[r2SCAN0] Sr3GeO5 in No. 130: V/N = 15.3 Å^3/atom
[r2SCAN's bands fitted to HSE06's (with spin-orbit coupling)] SiTeS in P-1, temperature: 600, bands: hse06, carriers: holes, doping: 19: HSE06 band gap of the underlying bands, including spin–orbit coupling = 2.22 eV
[Boltzmann equation in r2SCAN+rVV10] Ga2SnTe in I-42d: wave-like tunneling fraction of the lattice thermal conductivity at 300 K from the Boltzmann transport equation with r2SCAN = 2.00 %, κL,max/κL,min at 300 K (r2SCAN, BTE) = 1.15, smallest eigenvalue of the κL tensor at 300 K (r2SCAN-BTE) = 8.45 W/(m·K), mean phonon Γ/ω at 300 K (r2SCAN BTE) = 1.20 %, average κ_lat (r2SCAN+vdW, 300 K) = 9.3 W/(m·K)
[r2SCANh] bismuth molybdenum oxide (Bi14MoO24) in No. 1: calculated minimum direct energy gap = 3.95 eV, bandgap calculated with spin–orbit coupling (SOC) = 3.54 eV, crystal density = 8.51 g cm⁻³, ΔE vs. competing phases = 0 meV per atom
[r2SCAN meta-GGA] copper chromium tin sulfide (CuCrSnS4) in No. 74: bulk modulus B = 88 GPa
[full matrix elements in PBEsol, on HSE06's bands] chalcopyrite ZnSiAs2 in I-42d: μh from full matrix elements = 670 cm2/V·s
[r2SCAN meta-GGA] CaSeO4 in No. 88: G-modulus = 43 GPa, modulus of elasticity = 111 GPa
[r2SCAN meta-GGA] rutile GeO2 in No. 136, (100) surface plane: surface energy γ = 1.19 J/m^2